clean Si(001)-(2×1), reaction BH3(g) → BH2* + H* (dissociative adsorption) at facing atoms of two dimer rows (bare Si and bare Si), surface cell area 2.36 nm² by r2SCAN+rVV10 (remark: the path was followed in a higher electronic state) → interatomic distance of the newly created B-Si bond in the reaction product 2.01 Å, interatomic distance of the newly created H-Si bond in the reaction product 1.49 Å